Simulation summary

crystal; symmetry; method; density ρ [g/cm^3]; decomposition energy (negative if stable) [meV per atom]; cohesive energy E_c [eV/atom]
magnesium zinc beryllium telluride (MgZn₂Be₂Te₅); I-42d; r2SCAN+rVV10; 5.06; 28; 3.12